Within PBEsol, anatase TiO2 ((101) film at +0.5% biaxial strain, space group C2/m) (remark: not checked against measurements) is found to have a lowest non-acoustic phonon frequency at the gamma point (24-atom cell, LO-TO splitting omitted) of 68 cm-1 and a Gamma-point frequency of the top optical branch (24-atom cell, nonanalytic term omitted) of 802 cm-1. Within PBEsol, Ruddlesden-Popper Sr5Ti4O13 ((001) film at +1% biaxial strain, space group Cmc21) (remark: not checked against measurements; its symmetry isn't settled) is found to have a lowest non-acoustic phonon frequency at the gamma point (44-atom cell, LO-TO splitting omitted) of 20 cm-1 and a Gamma-point frequency of the top optical branch (44-atom cell, nonanalytic term omitted) of 811 cm-1.